{"compound": "Zn2Cd2SSe2Te", "space_group": "P1", "method": "DFT (PBEsol)", "remark": "doubtful", "low-frequency dielectric constant": 11}
{"compound": "Ba2Ca2SiGeO8", "space_group": "Pm", "method": "r2SCAN meta-GGA", "remark": "doubtful", "m_h* (harmonic average over directions) [mₑ]": 2.640}
{"compound": "WSn3S3Se5", "space_group": "P3m1", "method": "rVV10", "compression modulus [GPa]": 37}
{"compound": "InAlN2", "space_group": "P3m1", "system": "+1.5% uniaxial strain along [0001]", "method": "DFT (PBEsol)", "lowest zone-centre optic mode frequency (negative when imaginary) [cm^-1]": 141.8, "average lattice thermal conductivity at room temperature [W/(m K)]": 86.55, "lattice thermal conductivity κ_⊥ (normal to c) at room temperature [W/(m K)]": 94.08, "lattice contribution to the c-axis thermal conductivity at room temperature [W/(m K)]": 71.47, "isotopically pure lattice thermal conductivity κ_pure at room temperature, averaged over x, y and z [W/(m K)]": 87.38}
{"compound": "Li2CsCl3", "space_group": "Immm", "method": "PET-MAD-S 1.6 (machine-learned potential)", "remark": "without LO-TO splitting", "highest phonon wavenumber at q = 0 (without LO–TO splitting) [cm^-1]": 361}
{"compound": "Ag2ZnTiS2Te2", "space_group": "Fmm2", "method": "PET-OMAD-S (machine-learned potential)", "G_Hill [GPa]": 12.09, "polycrystalline Young's modulus (Hill) [GPa]": 33.85, "Poisson's ratio ν_H in the Hill approximation": 0.400, "longitudinal wave velocity of the polycrystalline aggregate [km/s]": 3.671, "v_t (polycrystal) [km/s]": 1.498, "Θ_D (elastic) [K]": 172.7}
{"compound": "Cu2CdSnSTe3", "space_group": "Cm", "system": "at 2 GPa", "method": "MACE-MPA-0 (machine-learned potential)", "mean atomic volume [Å³ per atom]": 27}
{"compound": "Hf3GeO8", "space_group": "P-43m", "method": "PET-OMAD-S (machine-learned potential)", "compression modulus [GPa]": 240}
{"compound": "MgHf3N4", "space_group": "Pm-3m", "method": "WC", "ΔE_f [eV per atom]": -1.8}
{"compound": "Rb2OsO2F4", "space_group": "C2/m", "system": "+0.75% shear strain between [010] and [100]", "method": "r2SCAN meta-GGA", "remark": "without LO-TO splitting", "highest phonon wavenumber at q = 0 (without LO–TO splitting) [cm^-1]": 955}
{"compound": "MgZnPb2As4", "space_group": "I-4", "system": "+2.4% [100] uniaxial strain", "method": "r2SCAN meta-GGA", "length of lattice vector c [Å]": 12.16, "theoretical density [g/cc]": 5.935, "mean NN distance [Å]": 2.559, "d_min(Mg–first shell) [Å]": 2.615, "maximum first-shell bond length around magnesium [Å]": 2.617, "⟨ε_⊥⟩ [%]": -0.849}
{"compound": "NaTbO2", "space_group": "I4_1/amd", "system": "-1% (001) biaxial strain", "method": "r2SCAN meta-GGA", "mean atomic volume [Å³ per atom]": 14}
{"compound": "LiGeP", "space_group": "R3m", "method": "DFT (PBEsol)", "remark": "without LO-TO splitting", "highest phonon wavenumber at q = 0 (without LO–TO splitting) [cm^-1]": 367}
{"compound": "ordered Mg0.75Cd0.25Se", "space_group": "P-43m", "method": "r²SCAN+rVV10", "mean atomic volume [Å³ per atom]": 27}
{"compound": "ordered HfSe0.75S1.25", "space_group": "P3m1", "method": "r²SCAN+D3(BJ)", "ΔE_f [eV per atom]": -1.8}
{"compound": "La10CuAu", "space_group": "I4/mmm", "method": "BEEF-vdW", "density of states within about 0.4 eV of the Fermi energy [states/eV per atom]": 1.584, "ΔH_mix relative to La5Au (P4/mmm) and La5Cu (P4/mmm) [meV atom⁻¹]": 2.529}
{"compound": "Cu2CdHfSe2Te2", "space_group": "Fmm2", "system": "+1% (001) biaxial strain", "method": "r2SCAN meta-GGA", "mean atomic volume [Å³ per atom]": 27}
{"compound": "WSTe", "space_group": "R3m", "method": "r²SCAN+rVV10", "mean atomic volume [Å³ per atom]": 22}
{"compound": "rutile vanadium(IV) oxide", "space_group": "P4_2/mnm", "method": "WC", "total magnetic moment per atom [μ_B/atom]": 0.3}
{"compound": "Mn2CoAl", "space_group": "F-43m", "system": "+3% biaxial strain in the (110) plane", "method": "DFT (PBEsol)", "remark": "doubtful", "total magnetic moment per atom [μ_B/atom]": 0.5, "experiment": "unstrained Mn2CoAl (inverse Heusler, F-43m): saturation moment per atom = 0.5 μB"}
{"compound": "Rh2ZnAl", "space_group": "Fm-3m", "system": "+2% [001] uniaxial strain", "method": "HSE06 hybrid DFT", "density of states within about 0.2 eV of the Fermi energy [states/eV per atom]": 0.219, "average Fermi velocity [10⁵ m/s]": 9.977, "E(ε) − E(0) [meV atom⁻¹]": 3.779, "axial stress under uniaxial loading (tensile positive) [GPa]": 4.492}
{"compound": "V3CN2", "space_group": "Ima2", "method": "SCAN", "remark": "doubtful: it includes the strain energy of another functional's geometry", "ΔE_f [eV per atom]": -0.9}
{"compound": "TiV2Rh9", "space_group": "P-3m1", "method": "HSE06 hybrid DFT", "density of states within about 0.4 eV of the Fermi energy [states/eV per atom]": 0.424, "max. Γ phonon freq. (computed cell) [cm^-1]": 285.8, "ΔH_mix relative to TiRh3 (Pm-3m) and VRh3 (Pm-3m) [meV atom⁻¹]": -8.636}
{"compound": "barium aluminum tantalate", "space_group": "Fm-3m", "method": "DFT-LDA", "G_Hill [GPa]": 118.0, "polycrystalline Young's modulus (Hill) [GPa]": 293.2, "second-order elastic constant C11 [GPa]": 305.0, "second-order elastic constant C12 [GPa]": 132.1, "second-order elastic constant C44 [GPa]": 145.3}
{"compound": "Ta3Mn3Ir3Al2Tl", "space_group": "Imm2", "system": "-2.25% (001) biaxial strain", "method": "HSE06 hybrid DFT", "theoretical smallest direct gap [eV]": 1.435, "E(ε) − E(0) [meV atom⁻¹]": 19.64, "average in-plane stress (tensile positive) [GPa]": -9.685}
{"compound": "Sr2PdGe", "space_group": "Amm2", "method": "PET-MAD-S 1.6 (machine-learned potential)", "G_Hill [GPa]": 19.21, "polycrystalline Young's modulus (Hill) [GPa]": 50.40, "Poisson's ratio ν_H in the Hill approximation": 0.311, "longitudinal wave velocity of the polycrystalline aggregate [km/s]": 3.709, "v_t (polycrystal) [km/s]": 1.941, "Θ_D (elastic) [K]": 210.8}
{"compound": "ZrSn2S6", "space_group": "R-3", "method": "rVV10", "remark": "doubtful: the gap is so narrow that the bands may be inverted", "m_h* (harmonic average over directions) [mₑ]": 0.482}
{"compound": "Ni2AuAg", "space_group": "Fm-3m", "system": "keeping the Ni2AuSn lattice", "method": "r2SCAN meta-GGA", "total magnetic moment per atom [μ_B/atom]": 0.2}
{"compound": "Cu2InGaSe4", "space_group": "I-4", "method": "r²SCAN0", "theoretical smallest direct gap [eV]": 3.264}
{"compound": "rhombohedral potassium metaniobate", "system": "-0.75% [1-100] uniaxial strain", "method": "TM", "E(ε) − E(0) [meV atom⁻¹]": 0.570, "axial stress under uniaxial loading (tensile positive) [GPa]": -0.741}
{"compound": "LaPdGa", "space_group": "C2/m", "method": "SevenNet-l3i5 (machine-learned potential)", "mean atomic volume [Å³ per atom]": 22}
{"compound": "discandium carbide", "space_group": "P6_3mc", "method": "DFT (PBEsol)", "mean atomic volume [Å³ per atom]": 17}